Simulation summary

Compound & Symmetry & Case & Functional & Remark & Result \\
\hline
Co$_2$La$_2$O$_8$SrTh & P4/mmm & - & DFT-HSE06 & - & formation energy -2.91 eV/atom \\
SrMgHf2O6 & P42/nmc & - & DFT-r2SCAN & - & volume 12.4 Å³/atom \\
B$_4$HfV & Immm & - & DFT-r2SCAN & - & shear modulus 236 GPa; Young's modulus 538 GPa \\
ordered CaHf$_{0.5}$Ti$_{0.5}$O$_3$ & R$\bar{3}$ & - & DFT-HSE06 & - & theoretical band gap 5.32 eV \\
Cu$_3$PS$_4$ & I$\bar{4}$2m & - & DD-r2SCANH with spin-orbit coupling & - & theoretical band gap 1.98 eV \\
CoLaSi & P4/nmm & - & DFT-r2SCAN & - & volume 20.2 Å³/atom \\
Cu$_3$HfO$_{11}$Ta$_3$ & P6$_3$/m & - & r2SCAN+U & - & volume 11.9 Å³/atom \\
K$_3$MoO$_5$ & P2$_1$/c & - & r2SCAN+U & - & formation energy -1.90 eV/atom \\
Ca$_2$MnMo$_7$NaO$_{32}$Sr$_5$ & P$\bar{4}$ & - & DFT-HSE06 & - & theoretical band gap with spin-orbit coupling 2.40 eV \\
NbO$_5$Sb & P2$_1$/c & - & DFT-PBEsol & - & bulk modulus 120 GPa \\
Sr3WO6 & Cc & - & DFT-HSE06 & - & theoretical band gap 4.57 eV \\
Te$_2$TiZr$_2$ & I4/mmm & - & r2SCAN+rVV10 & - & magnetic moment 0.00 μB/atom \\
CaSc2O4 & Pnma & - & r2SCAN+rVV10 & - & bulk modulus 161 GPa \\
CsAg2VSe3S & C2 & - & DFT-r2SCAN & - & formation energy -0.73 eV/atom \\
Fe$_3$GaLa$_6$Mn$_4$O$_{24}$Sr & R3 & ion: O, by: vacancy, directions: 3 & HSE06 (on a learned potential's structures, which DFT didn't relax again where its forces were small, with any size correction from that potential's own relaxations, and in HSE06's lattice) & here with no correction for the supercell's size & migration barrier for O by vacancies in all three directions, by HSE06 0.72 eV \\
Ag$_7$EuF$_{32}$O$_8$TiV$_7$ & P1 & - & DFT-r2SCAN & the magnetic order is undecided & largest atomic moment 6.28 μB; magnetisation 0.11 T; lead of parallel spins over the best other order 0.0 meV per magnetic atom \\
Al$_2$CuO$_4$ & P4$_1$22 & - & r2SCAN+U & - & largest atomic moment 0.72 μB; magnetisation 0.00 T; lead of parallel spins over the best other order -14 meV per magnetic atom \\
Ge$_3$ThY$_3$ & R3c & - & DFT-r2SCAN & - & mean energy of a set of vacancies 1.77 eV \\
BaLaNiPd & Pmmn & - & r2SCAN+rVV10 & - & density 6.89 g/cm³; cohesive energy 4.32 eV/atom; states at Fermi level 0.748 per eV per atom \\
CaHg$_2$Pd$_9$ & Fmmm & (100) surface & DFT-r2SCAN & - & surface energy 1.30 J/m2 \\
Bi$_2$CsK$_2$O$_{12}$Ta$_3$ & R$\bar{3}$m & - & DFT-r2SCAN & - & magnetic moment 0.00 μB/atom \\
SrPd(SO3)2 & P-1 & - & r2SCAN+rVV10 & - & formation energy -1.74 eV/atom \\
BiCu$_2$O$_4$ & I4$_1$/a & (101) surface & DFT-PBEsol & - & surface energy 0.94 J/m2 \\
CO$_4$Th & P$\bar{6}$2c & - & r2SCAN+rVV10 & - & formation energy -2.90 eV/atom \\